First-principles data

With B3LYP-D4/C-PCM, we obtain for the second transition state for Si–O bond breaking in aqueous SiO2 etching by H2O with the aid of H3PO4 (cluster model Si(OSiH3)2Cl-OSiH3) (3 further explicit waters, etchant at 1 mol/L, associative path; at this point: H transfer) a length of the Si–O bond to the leaving group of 1.706 angstrom and a magnitude of the unstable-mode frequency of 490 cm-1.

With B3LYP-D4/C-PCM, we obtain for the fourth transition state in the aqueous cleavage of the Si-O bond of SiF3-OB(OH)3⁻ (a cluster model of borosilicate glass) by HF (3 further explicit waters, etchant at 1 mol/L, associative path; at this point: H transfer) a length of the Si–O bond to the leaving group of 1.857 angstrom and a magnitude of the unstable-mode frequency of 611 cm-1.

With ωB97X-D3(BJ), we obtain for the product complex (PC) of Si(CH3)3(OCH3)(g) + HOSiH2OSiH2OH(g) → Si(CH3)3(OSiH2OSiH2OH)(g) + CH3OH(g) (singlet; path: proton relay through the neighboring OH; second reactant: a molecular model of a pair of neighbouring silanols; surface modeled: silica) a Si–O distance (bond formed in the reaction) of 1.68 angstrom, a Mayer bond order of the Si–O bond formed in the reaction of 0.95, a r(H–O) for the shorter of the bonds formed in the reaction of 0.97 angstrom, a H–O bond order (Mayer) for the shorter of the bonds formed in the reaction of 0.94, a H···O separation for the longer bond made in the reaction of 0.98 angstrom and a H-O Mayer index, longer of the reaction's new bonds of 0.88.

With B3LYP-D4/C-PCM, we obtain for the first intermediate in the aqueous cleavage of the Si-O bond of Si(OSiH3)2(OCH3)-OSiH3 (a cluster model of SiO2) by HF (3 further explicit waters, etchant at 1 mol/L, associative path; at this point: adduct) a length of the Si–O bond to the leaving group of 1.789 angstrom, an interatomic distance between Si and F in the new bond of 1.735 angstrom and an entering group–reaction centre–leaving group bond angle of 179 degrees.

Calculations on the second intermediate in the aqueous cleavage of the Si-O bond of Si(NHSiH3)2(OH)-OSiH3 (a cluster model of silicon oxynitride) by acid hydrolysis with H3O⁺ (3 further explicit waters, etchant at 1 mol/L, associative path; at this point: adduct) with B3LYP-D4/C-PCM yield a length of the Si–O bond to the leaving group of 1.646 angstrom.

With B3LYP-D4/C-PCM, we obtain for the first intermediate in the aqueous cleavage of the Si-O bond of Si(OH)2F-OSiH3 (a cluster model of SiO2) by HF with HCl (3 further explicit waters, etchant at 1 mol/L, its parts already together, associative path; at this point: adduct) a length of the Si–O bond to the leaving group of 1.653 angstrom.

Calculations on the first intermediate in the aqueous cleavage of the Si-O bond of SiF3-OSO2OH (a cluster model of SiO2 in sulfuric acid) by HF2⁻ (3 further explicit waters, etchant at 1 mol/L, associative path; at this point: adduct) with B3LYP-D4/C-PCM yield a length of the Si–O bond to the leaving group of 1.689 angstrom.

Calculations on the second intermediate in the cleavage of the Si–O bond of the SiO2 cluster model Si(OSiH3)3-OH by HF2⁻ in aqueous solution (3 further explicit waters, etchant at 1 mol/L, associative path; at this point: adduct) with B3LYP-D4/C-PCM yield a length of the Si–O bond to the leaving group of 1.808 angstrom, an interatomic distance between Si and F in the new bond of 1.749 angstrom and an entering group–reaction centre–leaving group bond angle of 178 degrees.

Calculations on the gas-phase protolysis SiF4 + HCOOH → SiF3OCHO + HF with ωB97X-D3(BJ) yield a distance between the newly bonded Si and O atoms in the first product of 1.65 angstrom, a Si-O Mayer BO (bond formed, product 1) of 1.17, a partial atomic charge (Hirshfeld) on Si in product 1 of 0.66 e, a H-F bond length in the second product (bond formed by the reaction) of 0.93 angstrom and a second-product Mayer bond order for the newly created H–F bond of 0.97.

With B3LYP-D4/C-PCM, we obtain for the first transition state in the aqueous cleavage of the Si-O bond of Si(OSiH3)2(OH)-OSiH3 (a cluster model of SiO2) by F⁻ with NH4⁺ (3 further explicit waters, etchant at 1 mol/L, its parts already together, associative path; at this point: Si-F forms) a length of the Si–O bond to the leaving group of 1.640 angstrom, a magnitude of the unstable-mode frequency of 135 cm-1, a bond-forming Si–F distance of 2.219 angstrom and a bond angle between the attacking and departing groups of 81 degrees.

With B3LYP-D4/C-PCM, we obtain for the second transition state in the aqueous cleavage of the Si-O bond of Si(OPO(OH)2)(OSiH3)2-OSiH3 (a cluster model of SiO2) by water (helped by H3PO4) (3 further explicit waters, etchant at 1 mol/L, associative path; at this point: 2 H transfers) a length of the Si–O bond to the leaving group of 1.653 angstrom and a magnitude of the unstable-mode frequency of 380 cm-1.

Calculations on the first intermediate in the aqueous cleavage of the Si-O bond of SiF2-O in the ring SiF2O(SiH2O)4 (a cluster model of SiO2) by HF with H3O⁺ (3 further explicit waters, etchant at 1 mol/L, its parts already together, associative path; at this point: adduct) with B3LYP-D4/C-PCM yield a length of the Si–O bond to the leaving group of 1.684 angstrom.

With B3LYP-D4/C-PCM, we obtain for the first transition state in the aqueous cleavage of the Si-O bond of Si(OH)3-OTi(OH)3 (a cluster model of a silicate of Ti) by water (3 further explicit waters, in pure water, associative path; at this point: Si-O forms and H transfer) a length of the Si–O bond to the leaving group of 1.685 angstrom, a magnitude of the unstable-mode frequency of 670 cm-1, a bond-forming Si–O distance of 1.885 angstrom and a bond angle between the attacking and departing groups of 88 degrees.

Calculations on transition state 2 of the Si(OH)F2-OSiH3 + HF2⁻ reaction in aqueous solution (Si–O scission, cluster model of SiO2) (3 further explicit waters, etchant at 1 mol/L, associative path; at this point: Si-F forms and H transfer) with B3LYP-D4/C-PCM yield a length of the Si–O bond to the leaving group of 1.688 angstrom, a magnitude of the unstable-mode frequency of 180 cm-1, a bond-forming Si–F distance of 2.272 angstrom and a bond angle between the attacking and departing groups of 176 degrees.

Calculations on an intermediate of the gas-phase ligand exchange Ir(acac)(cod) + Si2H6 → IrH(cod) + CH3C(O)CHC(CH3)OSiH2SiH3 (singlet, whose only reacting bonds are the old Ir-O and the new Ir-H; acac: acetylacetonate, cod: 1,5-cyclooctadiene) with ωB97X-D3(BJ) yield a Si–O distance (bond formed in the reaction) of 3.15 angstrom and a Mayer bond order of the Si–O bond formed in the reaction of 0.00.

Calculations on the first intermediate in the aqueous cleavage of the Si-O bond of SiF3-OSi(OH)F2 (a cluster model of SiO2) by water (3 further explicit waters, in pure water, associative path; at this point: adduct) with B3LYP-D4/C-PCM yield a length of the Si–O bond to the leaving group of 1.636 angstrom.

With B3LYP-D4/C-PCM, we obtain for the third transition state in the aqueous cleavage of the Si-O bond of Si(OH)2F-OSi(OH)3 (a cluster model of SiO2) by HF (3 further explicit waters, etchant at 1 mol/L, associative path; at this point: Si-O breaks) a length of the Si–O bond to the leaving group of 2.277 angstrom and a magnitude of the unstable-mode frequency of 92 cm-1.

Calculations on the first intermediate in the aqueous cleavage of the Si-O bond of Si(OH)-O at a corner of the prism Si6O9, on the edge between its two triangles, whose other corners bear H (a cluster model of SiO2) by HF (3 further explicit waters, etchant at 1 mol/L, associative path; at this point: adduct) with B3LYP-D4/C-PCM yield a length of the Si–O bond to the leaving group of 1.674 angstrom, an interatomic distance between Si and F in the new bond of 1.714 angstrom and an entering group–reaction centre–leaving group bond angle of 91 degrees.

Calculations on the first transition state in the aqueous cleavage of the Si-O bond of Si(NH2)3-OSiH3 (a cluster model of silicon oxynitride) by HF (3 further explicit waters, etchant at 1 mol/L, associative path; at this point: Si-O forms and H transfer) with B3LYP-D4/C-PCM yield a length of the Si–O bond to the leaving group of 1.671 angstrom, a magnitude of the unstable-mode frequency of 88 cm-1, a bond-forming Si–O distance of 2.221 angstrom and a bond angle between the attacking and departing groups of 174 degrees.

With B3LYP-D4/C-PCM, we obtain for the fourth intermediate in the aqueous cleavage of the Si-O bond of Si(NHSiH3)2(OH)-OSiH3 (a cluster model of silicon oxynitride) by acid hydrolysis with H3O⁺ (3 further explicit waters, etchant at 1 mol/L, associative path; at this point: adduct) a length of the Si–O bond to the leaving group of 1.896 angstrom.

With B3LYP-D4/C-PCM, we obtain for the first transition state in the aqueous cleavage of the Si-O bond of Si(C2H5)(OH)2-OSiH3 (a cluster model of a low-k film or a silane's monolayer) by HF2⁻ (3 further explicit waters, etchant at 1 mol/L, associative path; at this point: Si-F forms) a length of the Si–O bond to the leaving group of 1.684 angstrom, a magnitude of the unstable-mode frequency of 139 cm-1, a bond-forming Si–F distance of 2.204 angstrom and a bond angle between the attacking and departing groups of 171 degrees.

Calculations on INT2 for Si–O cleavage by HF in the SiO2 cluster model SiF3-OSi(OSiH3)3 in aqueous solution (3 further explicit waters, etchant at 1 mol/L, associative path; at this point: adduct) with B3LYP-D4/C-PCM yield a length of the Si–O bond to the leaving group of 1.795 angstrom.

With B3LYP-D4/C-PCM, we obtain for the second intermediate in the aqueous cleavage of the Si-O bond of Si(OSiH3)(OH)2-OSiH3 (a cluster model of SiO2) by H2O2 (keeping its O-O bond) (3 further explicit waters, etchant at 1 mol/L, associative path; at this point: adduct) a length of the Si–O bond to the leaving group of 1.910 angstrom.

With B3LYP-D4/C-PCM, we obtain for the third transition state in the aqueous cleavage of the Si-O bond of Si(OH)2-O in the ring Si(OH)2O(Si(OH)2O)2 (a cluster model of strained SiO2) by HF with H3O⁺ (3 further explicit waters, etchant at 1 mol/L, its parts already together, associative path; at this point: Si-O breaks) a length of the Si–O bond to the leaving group of 2.200 angstrom and a magnitude of the unstable-mode frequency of 107 cm-1.

With B3LYP-D4/C-PCM, we obtain for the first transition state in the aqueous cleavage of the Si-O bond of Si(OH)2F-OSiH3 (a cluster model of SiO2) by water (helped by ethylenediamine) (3 further explicit waters, etchant at 1 mol/L, associative path; at this point: Si-O forms and 2 H transfers) a length of the Si–O bond to the leaving group of 1.653 angstrom, a magnitude of the unstable-mode frequency of 407 cm-1, a bond-forming Si–O distance of 2.052 angstrom and a bond angle between the attacking and departing groups of 87 degrees.

With B3LYP-D4/C-PCM, we obtain for the second transition state in the aqueous cleavage of the Si-O bond of SiF3-OSiH3 (a cluster model of SiO2) by HF with H3PO4 (3 further explicit waters, etchant at 1 mol/L, its parts already together, associative path; at this point: Si-O forms) a length of the Si–O bond to the leaving group of 1.698 angstrom, a magnitude of the unstable-mode frequency of 56 cm-1, a bond-forming Si–O distance of 2.828 angstrom and a bond angle between the attacking and departing groups of 75 degrees.

Calculations on the intermediate in the aqueous cleavage of the Si-O bond of Si(OH)2(O⁻)-OSiH3 (a cluster model of SiO2 in an alkali) by OH⁻ (3 further explicit waters, etchant at 1 mol/L, associative path; at this point: adduct) with B3LYP-D4/C-PCM (remark: continuum solvation is poor at so high a charge) yield a length of the Si–O bond to the leaving group of 1.865 angstrom.

Calculations on the intermediate in the aqueous cleavage of the Si-O bond of Si(CH3)2F-OSiH3 (a cluster model of a low-k organosilicate) by acid hydrolysis with H3O⁺ (3 further explicit waters, etchant at 1 mol/L, associative path; at this point: adduct) with B3LYP-D4/C-PCM (remark: a structure keeps a stray imaginary mode) yield a length of the Si–O bond to the leaving group of 2.063 angstrom.

Calculations on the fourth transition state in the aqueous cleavage of the Si-O bond of Si(OH)F2-OSiH3 (a cluster model of SiO2) by F⁻ with NH4⁺ (3 further explicit waters, etchant at 1 mol/L, its parts already together, associative path; at this point: Si-O breaks) with B3LYP-D4/C-PCM (remark: the vibrations don't confirm a saddle) yield a length of the Si–O bond to the leaving group of 2.148 angstrom.

Calculations on Si(CH3)3-OSiH3 in water (bond at the dash intact, prior to any attack) with B3LYP-D4/C-PCM yield a length of the Si–O bond to the leaving group of 1.673 angstrom.

Calculations on the transition state in the vapor-phase reaction of Si(OCH3)3(CH2CH2CH3) and Si(OH)(NH2)3 (product Si(NH2)3(OSi(OCH3)2(CH2CH2CH3)), byproduct CH3OH) (singlet path; second reactant: a molecular model of a silanol on nitride; surface modeled: silicon nitride) with ωB97X-D3(BJ) yield a length of the Si-O bond being cleaved of 1.85 angstrom, a Mayer bond index of the breaking Si···O bond of 0.72, a length of the H-O bond being cleaved of 1.28 angstrom, a Mayer bond index of the breaking H···O bond of 0.35, a r(Si–O) for the bond being formed of 1.89 angstrom and a MBO of the forming Si–O bond of 0.73.

Calculations on the fourth intermediate in the aqueous cleavage of the Si-O bond of Si(OH)F2-OSiH3 (a cluster model of SiO2) by F⁻ (6 further explicit waters, etchant at 1 mol/L, associative path; at this point: adduct) with B3LYP-D4/C-PCM yield a length of the Si–O bond to the leaving group of 1.986 angstrom.